First-principles data

a-In–Ga–Zn–O with cation ratio In:Ga:Zn = 2:3:1, Ga atom (bonded to 4 O; 3.38 Å from the defect) at interstitial H (charge -1; as H on metal; nearest metals Ga at 1.5 Å, Ga at 2.5 Å, Ga at 2.7 Å, In at 2.9 Å and In at 3.2 Å)
functional: DFT (r2SCAN)
remark: such values missed their lab check; a learned potential made the glass; usually not the lowest form at this charge
NQCC C_Q for Ga-71: 20.4 MHz
electric field gradient asymmetry parameter: 0.42